| compound | symmetry | case | functional | remark | result |
|---|---|---|---|---|---|
| Sn5InNi10 | Immm, #71 | - | PET-OMat-S (machine-learned potential) | - | volume 14 Å³ per atom |
| Zn2Cd3S3Te2 | Cm, #8 | (010) surface plane, 8.3 Å film | DFT-r2SCAN | - | surface energy 0.3 J/m² |
| silica | C2/c, #15 | point defect Nb_Si (site 1 of 2), 1 in 18 | DFT (LDA) | doubtful: it includes the strain energy of another functional's geometry | substitution energy 3.0 eV |
| Nb3TiC2N2 | R3m, #160 | point defect Se_C (next to 3 Nb and 3 Ti), 1 in 8 | DFT-PBEsol | doubtful | substitution energy 2.4 eV |
| HgCu2SiSeTe3 | Cm, #8 | (010) surface plane, 12.8 Å film | DFT (LDA) | doubtful: the cells may differ in a second way, such as a distortion that only some of them made, so their differences needn't come from the stated change | electron affinity 4.9 eV |
| Al | I4/mmm | - | TM | - | density of states within about 0.4 eV of the Fermi level 0.394 states/eV per atom |
| InPd14Zr | P4/mmm, #123 | point defect Zr_Pd^0 (site 2 of 5), 32-atom cell | DFT-HSE06 | - | density of states within about 0.4 eV of the Fermi level 0.494 states/eV per atom |
| Ag2GaAl6 | C2/m | (100) surface, 16.9 Å film | r2SCAN+SOC | - | surface energy 1.0 J/m² |
| Al6As5Sb | P3m1, #156 | - | DFT-HSE06 | - | calculated widest gap near the Fermi level 1.214 eV; calculated gap between filled and empty levels 1.214 eV |
| Al2Ga2NP3 | P3m1, #156 | point defect N_Al^0 (next to 4 P), 32-atom cell | DFT-PBEsol | doubtful | net spin moment of the cell 0.222 μB; largest spin moment on one atom 0.023 μB |
| CaNi2Ga2 | I4/mmm | (100) surface, 4.1 Å film | DFT-HSE06 | - | work function 2.9 eV |
| Al3Ag5 | Cm, #8 | - | DFT-r2SCAN | - | density of states within about 0.4 eV of the Fermi level 0.222 states/eV per atom |
| FeMn3Ni4 | I4/mmm, #139 | - | DFT-HSE06 | doubtful: it includes the strain energy of another functional's geometry | formation energy -0.2 eV per atom |
| CoIrSc2 | Fm-3m, #225 | (110) surface plane, 11.1 Å film | DFT-HSE06 | - | density of states within about 0.2 eV of the Fermi level 0.365 states/eV per atom; spin polarisation near the Fermi level 7.22 %; largest spin moment on one atom 1.732 μB |
| MoZr2Si2 | P4/mbm, #127 | point defect Ga_Si, 1 in 12 | MS-B86bl | - | density of states within about 0.4 eV of the Fermi level 0.383 states/eV per atom |
| ScLu5Se4S4 | P1, #1 | - | MACE-MPA-0 (machine-learned potential) | - | shear modulus (Hill average) 34.44 GPa; Young's modulus (Hill average) 83.51 GPa; highest zone-centre vibration of the computed cell 276.5 cm⁻¹; energy of mixing from Sc3Se2S2 and Lu3Se2S2 in the C2/m structure 0.811 meV/atom; Poisson's ratio (Hill average) 0.212; longitudinal speed of sound in a polycrystal 3.718 km/s |
| HfFe2F8 | I-42m, #121 | (110) surface plane, 7.0 Å film | PBEsol+U | - | calculated band gap 2.7 eV |
| AlRh4La2Ge3 | P-4m2, #115 | point defect Rh_Ge^0 (5-fold site), 30-atom cell | vdW-DF-cx | - | density of states within about 0.4 eV of the Fermi level 0.623 states/eV per atom |
| MoNb5Ta2AsP7 | P1, #1 | far pair | SCAN+rVV10 | - | calculated gap between filled and empty levels 0.000 eV |
| Bi2Y2Ba2S | I4/mmm, #139 | (100) surface plane, 7.7 Å film | rev-vdW-DF2 | - | density of states within about 0.2 eV of the Fermi level 0.753 states/eV per atom |
| In8PAs3Sb4 | Pm | neutral Sb vacancy (site 4 of 4), 32-atom cell, from the pure elements | DFT-HSE06 | doubtful: it includes the strain energy of another functional's geometry | formation energy 2.6 eV |
| NbTaHf2C4 | I4/mmm, #139 | point defect Si_C (next to 4 Hf, 1 Nb and 1 Ta), 1 in 16 | DFT-PBEsol | - | substitution energy 3.7 eV |
| TiMg7H16 | Fm-3m, #225 | point defect V_Mg^0 (site 2 of 2), 24-atom cell | BLYP | doubtful | spin polarisation near the Fermi level 49.35 % |
| Ga3RhCa | I4mm, #107 | (100) surface plane, 10.5 Å film | DFT-HSE06 | doubtful: it includes the strain energy of another functional's geometry | surface energy 1.0 J/m² |